{"formula": "amorphous SiO2 with 4.1 OH/nm²", "case": "band of the O-H stretch of OH bonded to Hf (the higher in wavenumber of 2 such; one mode per cell) at the reacting site before the step O-H* + O-Hf(OH)3* → (O)2Hf(OH)2* + H2O (earlier: HfCl4 binds at O-H and loses Cl as HCl, then H2O replaces the grafted group's Cl with OH, releasing HCl (three times)), cell area 1.5 nm²", "xc": "DFT-PBEsol", "remark": "not checked against measurements; one small patch, and a learned potential made the glass", "infrared intensity (per cell, field normal to the surface) [km/mol]": 150}